Computed values

Compound & Space group & Method & Result \\
\hline
C₁₃H₁₄Br₂Ti & C2/c, monoclinic & r2SCAN+rVV10 & electron m* at 5° relative to [101] 4.5 mₑ; electron mass parallel to the b-axis 22 mₑ; electron m* at 17° relative to [10−1] 42 mₑ \\
Na₃Li₂AtO₆ & C2/m, monoclinic & r2SCAN & electron m* at 16° relative to [101] 0.65 mₑ; electron mass parallel to the b-axis 0.70 mₑ; electron m* at 14° relative to [10−1] 0.79 mₑ \\